We ran DFT (r2SCAN) on beta-SrSi$_2$ [No. 141] and found that its upshift of the highest-wavenumber Raman line at 1% compressive linear strain is 20.7 cm-1.

When Mg2Si [Pnma] is calculated with DFT (r2SCAN), the upshift of the highest-wavenumber Raman line at 1% compressive linear strain is 15.9 cm-1.

When HfNi2Si3 [I4/mmm] is calculated with DFT (r2SCAN), the upshift of the highest-wavenumber Raman line at 1% compressive linear strain is 33.9 cm-1.

We ran r²SCAN+rVV10 on GaGe$_2$As [No. 122] and found that its upshift of the highest-wavenumber Raman line at 1% compressive linear strain is 9.52 cm-1.

We ran DFT (r2SCAN) on the yttrium nickel gallium silicide Y$_2$Ni$_4$GaSi$_3$ [No. 115] and found that its upshift of the highest-wavenumber Raman line at 1% compressive linear strain is 22.5 cm-1.

We ran DFT (r2SCAN) on ThTc2Si2 [I4/mmm] and found that its upshift of the highest-wavenumber Raman line at 1% compressive linear strain is 11.7 cm-1.

We ran r²SCAN+rVV10 on SnIn$_5$Sb$_3$Te [No. 1] and found that its upshift of the highest-wavenumber Raman line at 1% compressive linear strain is 8.00 cm-1.

When InGeTe [No. 166] is calculated with DFT (PBEsol), the upshift of the highest-wavenumber Raman line at 1% compressive linear strain is 2.64 cm-1.